Simulation summary

r2SCAN+rVV10 gives Fm-3m cobalt disilicide (110) on Pnma gadolinium orthogallate (100) a shortest distance across of 1.74 Å and an interface dipole of 1.58 eV.
r2SCAN+rVV10 predicts that R-3 zinc hexafluorostannate (01-12) on P3_221 silica(10-10) has a shortest distance across of 1.60 Å.
r2SCAN+rVV10 gives Fm-3m silver(100) on Fm-3m barium selenide (100) a shortest distance across of 3.03 Å and an interface dipole of 1.57 eV.
r2SCAN+rVV10 predicts that Im-3m sodium(110) on F-43m indium phosphide (110) has a shortest distance across of 2.83 Å and an interface dipole of -2.00 eV.
r2SCAN+rVV10 gives Fm-3m lanthanum dihydride (110) on Fd-3m magnesium aluminate (100), fit 2 a shortest distance across of 1.83 Å.
r2SCAN+rVV10 gives Cmc21 MoP2(010) on I4/mmm Ca4Sb2O(001) a shortest distance across of 2.78 Å and an interface dipole of 1.24 eV.
r2SCAN+rVV10 gives Fm-3m titanium nitride (100) on I-4 zinc indium selenide (001), fit 2 a shortest distance across of 2.66 Å and an interface dipole of -1.63 eV.
r2SCAN+rVV10 predicts that Pm-3m MgAg(110) on F-43m zinc sulfide (110) has a shortest distance across of 2.52 Å and an interface dipole of -0.455 eV.